Computed values

Formula; Symmetry; System; Theory; Remark; Result
SnF2; P41212; started as P41212; PBE; doubtful; "c-axis length 8.465 angstrom; average distance from each atom to its closest neighbor 2.136 angstrom; d_min(Sn–any atom) 2.136 angstrom"
Ga4 Sr1 Ti1; P6/mmm; -; PBEsol; -; "c-axis length 8.072 angstrom; density 5.667 g/cm3; average distance from each atom to its closest neighbor 2.655 angstrom"